r2SCAN, averaged at 300 K run on B₃AsP₂ (R3m) finished: average hole effective mass = 0.382 m_e
r2SCAN, averaged at 300 K run on selenium disulfide (SeS₂) (P-3m1) finished: average hole effective mass = 0.56 m_e
r2SCAN+rVV10, averaged at 300 K run on Cu3TaTe4 (P-43m) finished: average hole effective mass = 0.56 m_e
r2SCAN+rVV10, averaged at 300 K run on CdBa₂Te₃ (Pnma) finished: average hole effective mass = 0.94 m_e
r2SCAN+D4, averaged at 300 K run on ThTe₂I₂ (C2/m) finished: average hole effective mass = 1.67 m_e
r2SCAN, averaged at 300 K run on RuMg₂H₆ (Fm-3m) finished: average hole effective mass = 8.69 m_e
r2SCAN+rVV10, averaged at 300 K run on cesium magnesium iodide (CsMgI₃) (P6₃/mmc) finished: average hole effective mass = 1.04 m_e
r2SCAN+rVV10, averaged at 300 K run on Lu₂GeS₄ (C2/m) finished: average hole effective mass = 1.17 m_e
r2SCAN, averaged at 300 K run on VCu₃Se₂S₂ (Cmm2) finished: average hole effective mass = 0.83 m_e
r2SCAN, averaged at 300 K run on boron phosphide (BP) (R3m) finished: average hole effective mass = 0.418 m_e
r2SCAN+rVV10, averaged at 300 K run on CrBiS₃ (R3c) finished: average hole effective mass = 0.81 m_e
a calculation of effective masses (r2SCAN on HSE06's structure, without spin-orbit coupling) run on magnesium orthostannate (Mg₂SnO₄) (Cmmm) finished: average hole effective mass = 2.41 m_e, electron effective mass for density of states calculations = 0.36 m_e, electron effective mass in the lightest direction = 0.32 m_e, heaviest principal electron mass = 0.40 m_e, energy of the next band above the CBM at the same k-point, relative to the CBM = 3.55 eV, valence-band DOS effective mass = 6.21 m_e
r2SCAN, averaged at 300 K run on indium oxychloride (InOCl) (Pmmn) finished: average hole effective mass = 1.72 m_e
r2SCAN+D4, averaged at 300 K run on NbSeBr (R3m) finished: average hole effective mass = 1.16 m_e
r2SCAN+rVV10, averaged at 300 K run on GaS (C2/m) finished: average hole effective mass = 0.40 m_e
r2SCAN, averaged at 300 K run on calcium antimonide (Ca₃Sb₂) (P-3m1) finished: average hole effective mass = 0.46 m_e